First-principles data

Within BEEF-vdW, Ag substituting for Zn in ScPt6Zn (space group P4/mmm) (1 in 4) is found to have a substitution energy E_sub of 1.6 eV.
O substituting for N (site 1 of 5) in TaW3MoN5 (space group P3m1) (1 in 20) was studied in DFT (PBEsol), where its substitution energy E_sub equals 0.2 eV.
Within DFT (PBEsol), an O atom occupying a Se lattice site (O_Se) in chalcopyrite AgAlSe2 (1/16 substitution) is found to have a substitution energy E_sub of -2.2 eV.
Within DFT-LDA, an Al atom occupying a Si lattice site (Al_Si) (next to 3 Ge and 1 Si) in triclinic Ge2Si2Sn3 (space group P1) (1/8 substitution) is found to have a substitution energy E_sub of -0.1 eV.